When ordered Mg<sub>0.5</sub>Zn<sub>0.5</sub>S<sub>0.75</sub>Te<sub>0.25</sub> (Cmmm) is calculated with PBEsol, the formation energy from the elements is -0.84 eV per atom.
We ran PBEsol on Ag2GaBSe2S2 (C2) and found that its formation energy from the elements is -0.32 eV per atom.
When RbNaCdS2 (I-4m2) is calculated with TPSS, the formation energy from the elements is -0.95 eV per atom.
We ran HSE06 on the Ti-Mo-Ru-Ir compound TiMoRu<sub>3</sub>Ir<sub>3</sub> (P4mm) (remark: doubtful: it includes the strain energy of another functional's geometry) and found that its formation energy from the elements is -0.38 eV per atom.
We ran PBEsol on the magnesium cadmium zinc telluride MgCdZnTe<sub>3</sub> (P1) and found that its formation energy from the elements is -0.53 eV per atom.
When the yttrium scandium telluride YScTe (P4/nmm) is calculated with optB88-vdW, the formation energy from the elements is -0.91 eV per atom.
When the Ca-Zn-Ga-Al compound CaZn<sub>2</sub>GaAl (Imm2) is calculated with MACE-MPA-0 (machine-learned potential), the formation energy from the elements is -0.33 eV per atom.
When the cadmium gallium bismuth selenide CdGaBiSe (R3m) is calculated with r2SCAN, the formation energy from the elements is -0.37 eV per atom.
We ran vdW-DF3-opt2 on Cu<sub>2</sub>CdGeS<sub>3</sub>Te (Cm) (remark: doubtful: it includes the strain energy of another functional's geometry) and found that its formation energy from the elements is -0.37 eV per atom.
When In2AlP2N (P3m1) is calculated with PET-MAD-S 1.6 (machine-learned potential), the formation energy from the elements is -0.19 eV per atom.
When the Y-Zr-Cu compound YZrCu<sub>2</sub> (Amm2) is calculated with BEEF-vdW (remark: doubtful: it includes the strain energy of another functional's geometry), the formation energy from the elements is -0.12 eV per atom.
We ran LDA on I-copper tungsten sulfide (I-42m) and found that its formation energy from the elements is -0.57 eV per atom.
When Na2CdSnSe4 (I-4) is calculated with MACE-MPA-0 (machine-learned potential), the formation energy from the elements is -0.76 eV per atom.
We ran HSE06 on the Y-Pt-Al-Ga compound Y<sub>6</sub>Pt<sub>3</sub>AlGa<sub>2</sub> (C2) and found that its formation energy from the elements is -1.02 eV per atom.
We ran HSE06 on the barium gallium germanide BaGaGe (P-6m2) (remark: doubtful: it includes the strain energy of another functional's geometry) and found that its formation energy from the elements is -0.58 eV per atom.
When the Ti-Cu-Al compound Ti<sub>3</sub>Cu<sub>2</sub>Al (P4/mmm) is calculated with PET-OMat-S (machine-learned potential), the formation energy from the elements is -0.18 eV per atom.
We ran MACE-MPA-0 (machine-learned potential) on ordered Mo<sub>0.4</sub>W<sub>0.6</sub>C (Amm2) and found that its formation energy from the elements is -0.11 eV per atom.
When InAlTe2 (Cm) is calculated with rVV10, the formation energy from the elements is -0.37 eV per atom.
When the Ni-Cu-Al compound NiCuAl (Imma) is calculated with SOGGA, the formation energy from the elements is -0.09 eV per atom.
When Y2NiP (Amm2) is calculated with mBEEF, the formation energy from the elements is -1.05 eV per atom.
We ran MACE-MPA-0 (machine-learned potential) on the Mg-Hf-Cu compound Mg<sub>2</sub>Hf<sub>3</sub>Cu (P4/mmm) and found that its formation energy from the elements is 0.09 eV per atom.
We ran HSE06+D3(BJ) on the gold tin telluride Au<sub>2</sub>SnTe<sub>3</sub> (Cmc2<sub>1</sub>) (remark: doubtful: the cells may differ in a second way, such as a distortion that only some of them made, so their differences needn't come from the stated change) and found that its formation energy from the elements is -0.01 eV per atom.
When ordered Mo<sub>2</sub>Si<sub>0.25</sub>Ge<sub>0.75</sub> (P422) is calculated with MACE-MPA-0 (machine-learned potential), the formation energy from the elements is -0.07 eV per atom.
When the titanium nickel silicide TiNiSi<sub>4</sub> (R-3m) is calculated with MS0, the formation energy from the elements is -0.18 eV per atom.